amorphous phase of InGaZnO4 (3 K/ps quench), Zn atom (neighbours O at 1.86, 1.87 and 2.05 Å; nearest metal Ga at 2.89 Å; 2.34 Å from the defect) at an O vacancy (charge +1; the missing O was bonded to 1 In, 1 Ga and 2 Zn; nearest metals In at 1.7 Å, Ga at 2.0 Å, Zn at 2.3 Å, Zn at 2.6 Å and Ga at 3.5 Å)
functional: r²SCAN
remark: not checked against measurements; a learned potential made the glass; the isotropic part lacks core polarization; this form is never the stable one in HSE06
zinc-67 isotropic hyperfine constant: -3.4 MHz
⁶⁷Zn hyperfine tensor eigenvalue closest to zero: -1.1 MHz
intermediate-magnitude principal value of the ⁶⁷Zn hyperfine tensor: -3.9 MHz
largest-magnitude principal value of the ⁶⁷Zn hyperfine tensor: -5.0 MHz